Y2RhZn16 in R3m by DFT-r2SCAN → mean Bader basin volume (Y) 16.3 Å³, mean Bader basin volume (Rh) 18.8 Å³, mean Bader basin volume (Zn) 15.1 Å³
Cs2CaVCl6 in Fm-3m, No. 225 by r2SCAN+U+rVV10 → mean Bader basin volume (Cs) 36.1 Å³, mean Bader basin volume (Ca) 12.7 Å³, mean Bader basin volume (V) 11.3 Å³, mean Bader basin volume (Cl) 30.5 Å³